Simulation summary

## the gas-phase addition WOF4 + H2S → W(OH)(SH)F4
transition-state theory with Eckart tunneling on CCSD(T)//ωB97X-D3(BJ) results
remark: not checked against measurements; may be far slower at low pressure; its basis overbinds saddles with such heavy atoms, so the barrier is probably too low
common logarithm of the high-pressure limiting rate coefficient in cm³ molecule⁻¹ s⁻¹ at 100 °C: -29.7
common logarithm of the high-pressure limiting rate coefficient in cm³ molecule⁻¹ s⁻¹ at 200 °C: -26.3
common logarithm of the high-pressure limiting rate coefficient in cm³ molecule⁻¹ s⁻¹ at 300 °C: -24.0
common logarithm of the high-pressure limiting rate coefficient in cm³ molecule⁻¹ s⁻¹ at 400 °C: -22.3

## VCl<sub>4</sub> + SiH<sub>3</sub>N(CH<sub>3</sub>)<sub>2</sub> → V(N(CH<sub>3</sub>)<sub>2</sub>)Cl<sub>3</sub> + SiH<sub>3</sub>Cl (ligand exchange, gas phase)
transition-state theory with Eckart tunneling on PW6B95-D3(BJ)//ωB97X-D3(BJ) results
remark: not checked against measurements
common logarithm of the high-pressure limiting rate coefficient in cm³ molecule⁻¹ s⁻¹ at 100 °C: -18.8
common logarithm of the high-pressure limiting rate coefficient in cm³ molecule⁻¹ s⁻¹ at 200 °C: -18.2
common logarithm of the high-pressure limiting rate coefficient in cm³ molecule⁻¹ s⁻¹ at 300 °C: -17.7
common logarithm of the high-pressure limiting rate coefficient in cm³ molecule⁻¹ s⁻¹ at 400 °C: -17.3

## ligand-exchange pathway from In(CH<sub>3</sub>)<sub>3</sub> + SiCl(CH<sub>3</sub>)<sub>3</sub> to In(CH<sub>3</sub>)<sub>2</sub>Cl + Si(CH<sub>3</sub>)<sub>4</sub> in the gas phase
transition-state theory with Eckart tunneling on ωB97M-V//ωB97X-D3(BJ) results
remark: not checked against measurements
common logarithm of the high-pressure limiting rate coefficient in cm³ molecule⁻¹ s⁻¹ at 100 °C: -33.6
common logarithm of the high-pressure limiting rate coefficient in cm³ molecule⁻¹ s⁻¹ at 200 °C: -29.9
common logarithm of the high-pressure limiting rate coefficient in cm³ molecule⁻¹ s⁻¹ at 300 °C: -27.4
common logarithm of the high-pressure limiting rate coefficient in cm³ molecule⁻¹ s⁻¹ at 400 °C: -25.7

## protonolysis reaction MoF<sub>6</sub>(g) + HBr(g) → MoBrF<sub>5</sub>(g) + HF(g)
transition-state theory with Eckart tunneling on CCSD(T)//ωB97X-D3(BJ) results
remark: the same calculation in ωB97M-V missed its lab check on rates; part of the path wasn't followed, so the barrier may be higher; its basis overbinds saddles with such heavy atoms, so the barrier is probably too low
common logarithm of the high-pressure limiting rate coefficient in cm³ molecule⁻¹ s⁻¹ at 100 °C: -26.8
common logarithm of the high-pressure limiting rate coefficient in cm³ molecule⁻¹ s⁻¹ at 200 °C: -23.8
common logarithm of the high-pressure limiting rate coefficient in cm³ molecule⁻¹ s⁻¹ at 300 °C: -21.8
common logarithm of the high-pressure limiting rate coefficient in cm³ molecule⁻¹ s⁻¹ at 400 °C: -20.4

## gas-phase ligand exchange Ta((CH3)3CN)(N(CH3)2)3 + SiH2I2 → Ta((CH3)3CN)(N(CH3)2)2I + SiH2IN(CH3)2
transition-state theory with Eckart tunneling on r2SCAN-D4//ωB97X-D3(BJ) results
remark: not checked against measurements; a far lower saddle may exist; overstated, as the saddle lies below the reactants
common logarithm of the high-pressure limiting rate coefficient in cm³ molecule⁻¹ s⁻¹ at 100 °C: -16.1
common logarithm of the high-pressure limiting rate coefficient in cm³ molecule⁻¹ s⁻¹ at 200 °C: -16.3
common logarithm of the high-pressure limiting rate coefficient in cm³ molecule⁻¹ s⁻¹ at 300 °C: -16.4
common logarithm of the high-pressure limiting rate coefficient in cm³ molecule⁻¹ s⁻¹ at 400 °C: -16.5

## protonolysis reaction SiH<sub>2</sub>INH<sub>2</sub>(g) + NH<sub>3</sub>(g) → SiH<sub>2</sub>(NH<sub>2</sub>)<sub>2</sub>(g) + HI(g)
transition-state theory with Eckart tunneling on r2SCAN-D4//ωB97X-D3(BJ) results
remark: the same calculation in ωB97M-V missed its lab check on rates; a lower saddle may exist
common logarithm of the high-pressure limiting rate coefficient in cm³ molecule⁻¹ s⁻¹ at 100 °C: -19.0
common logarithm of the high-pressure limiting rate coefficient in cm³ molecule⁻¹ s⁻¹ at 200 °C: -17.9
common logarithm of the high-pressure limiting rate coefficient in cm³ molecule⁻¹ s⁻¹ at 300 °C: -17.1
common logarithm of the high-pressure limiting rate coefficient in cm³ molecule⁻¹ s⁻¹ at 400 °C: -16.6

## ligand-exchange pathway from Ti(CH<sub>3</sub>)Cl<sub>3</sub> + Zn(C<sub>2</sub>H<sub>5</sub>)<sub>2</sub> to Ti(C<sub>2</sub>H<sub>5</sub>)Cl<sub>3</sub> + Zn(C<sub>2</sub>H<sub>5</sub>)(CH<sub>3</sub>) in the gas phase
transition-state theory with Eckart tunneling on ωB97M-V//ωB97X-D3(BJ) results
remark: not checked against measurements; a lower saddle may exist
common logarithm of the high-pressure limiting rate coefficient in cm³ molecule⁻¹ s⁻¹ at 100 °C: -19.8
common logarithm of the high-pressure limiting rate coefficient in cm³ molecule⁻¹ s⁻¹ at 200 °C: -19.1
common logarithm of the high-pressure limiting rate coefficient in cm³ molecule⁻¹ s⁻¹ at 300 °C: -18.6
common logarithm of the high-pressure limiting rate coefficient in cm³ molecule⁻¹ s⁻¹ at 400 °C: -18.2

## gas-phase insertion pathway from MoO<sub>2</sub>Br<sub>2</sub> + SiHCl to MoO<sub>2</sub>(SiHBrCl)Br
transition-state theory with Eckart tunneling on CCSD(T)//ωB97X-D3(BJ) results
remark: the same calculation in ωB97M-V missed its lab check on rates; in ωB97M-V at 300 °C it's limited by collisions, so only an upper bound; overstated, as the saddle lies below the reactants; may be far slower at low pressure; its basis overbinds saddles with such heavy atoms, so the barrier is probably too low
common logarithm of the high-pressure limiting rate coefficient in cm³ molecule⁻¹ s⁻¹ at 100 °C: -9.5
common logarithm of the high-pressure limiting rate coefficient in cm³ molecule⁻¹ s⁻¹ at 200 °C: -9.5
common logarithm of the high-pressure limiting rate coefficient in cm³ molecule⁻¹ s⁻¹ at 300 °C: -9.4
common logarithm of the high-pressure limiting rate coefficient in cm³ molecule⁻¹ s⁻¹ at 400 °C: -9.4

## protonolysis reaction Ga(C<sub>2</sub>H<sub>5</sub>)<sub>2</sub>(OH)(g) + H<sub>2</sub>O(g) → Ga(C<sub>2</sub>H<sub>5</sub>)(OH)<sub>2</sub>(g) + C<sub>2</sub>H<sub>6</sub>(g)
transition-state theory with Eckart tunneling on CCSD(T)//ωB97X-D3(BJ) results
remark: the same calculation in ωB97M-V missed its lab check on rates; its basis overbinds saddles with such heavy atoms, so the barrier is probably too low
common logarithm of the high-pressure limiting rate coefficient in cm³ molecule⁻¹ s⁻¹ at 100 °C: -21.3
common logarithm of the high-pressure limiting rate coefficient in cm³ molecule⁻¹ s⁻¹ at 200 °C: -19.8
common logarithm of the high-pressure limiting rate coefficient in cm³ molecule⁻¹ s⁻¹ at 300 °C: -18.7
common logarithm of the high-pressure limiting rate coefficient in cm³ molecule⁻¹ s⁻¹ at 400 °C: -17.9

## gas-phase protolysis Ir(acac)3 + CH3OH → Ir(CH3O)(acac)2 + Hacac, Hacac: acetylacetone (enol), acac: acetylacetonate
transition-state theory with Eckart tunneling on PW6B95-D3(BJ)//ωB97X-D3(BJ) results
remark: the same calculation in ωB97M-V missed its lab check on rates; in ωB97M-V at 300 °C it's limited by the products' separation, so only an upper bound
common logarithm of the high-pressure limiting rate coefficient in cm³ molecule⁻¹ s⁻¹ at 100 °C: -30.2
common logarithm of the high-pressure limiting rate coefficient in cm³ molecule⁻¹ s⁻¹ at 200 °C: -25.2
common logarithm of the high-pressure limiting rate coefficient in cm³ molecule⁻¹ s⁻¹ at 300 °C: -22.3
common logarithm of the high-pressure limiting rate coefficient in cm³ molecule⁻¹ s⁻¹ at 400 °C: -20.8

## protonolysis reaction HfI<sub>4</sub>(g) + H<sub>2</sub>O<sub>2</sub>(g) → Hf(OOH)I<sub>3</sub>(g) + HI(g)
transition-state theory with Eckart tunneling on PBE0-D3(BJ)//ωB97X-D3(BJ) results
remark: the same calculation in ωB97M-V missed its lab check on rates
common logarithm of the high-pressure limiting rate coefficient in cm³ molecule⁻¹ s⁻¹ at 100 °C: -14.9
common logarithm of the high-pressure limiting rate coefficient in cm³ molecule⁻¹ s⁻¹ at 200 °C: -14.7
common logarithm of the high-pressure limiting rate coefficient in cm³ molecule⁻¹ s⁻¹ at 300 °C: -14.5
common logarithm of the high-pressure limiting rate coefficient in cm³ molecule⁻¹ s⁻¹ at 400 °C: -14.4

## ligand-exchange pathway from MoH<sub>3</sub>Cl + SiH<sub>4</sub> to MoH<sub>4</sub> + SiH<sub>3</sub>Cl in the gas phase
transition-state theory with Eckart tunneling on ωB97M-V//ωB97X-D3(BJ) results
remark: not checked against measurements
common logarithm of the high-pressure limiting rate coefficient in cm³ molecule⁻¹ s⁻¹ at 100 °C: -22.7
common logarithm of the high-pressure limiting rate coefficient in cm³ molecule⁻¹ s⁻¹ at 200 °C: -20.5
common logarithm of the high-pressure limiting rate coefficient in cm³ molecule⁻¹ s⁻¹ at 300 °C: -19.1
common logarithm of the high-pressure limiting rate coefficient in cm³ molecule⁻¹ s⁻¹ at 400 °C: -18.0